Simulation summary

Formula, Symmetry, System, Functional, Energy difference ΔE with respect to the unstrained lattice [meV atom⁻¹], Stress along the uniaxial loading direction (positive for tension) [GPa]
KAlSeTe, I212121, under uniaxial strain of +1.2% in the [010] direction, mBEEF, 0.574, 0.476
ScTlSnBr6, P312, under uniaxial strain of +1.5% in the [1-100] direction, DFT (PBEsol), 0.273, 0.173
Sc2InGaN4, Amm2, -1.2% uniaxial strain along [100], PET-OMat-S (machine-learned potential), 1.034, -1.984
AlB2N2P, I-4m2, under uniaxial strain of -1.5% in the [001] direction, PET-OMAD-S (machine-learned potential), 2.035, -4.654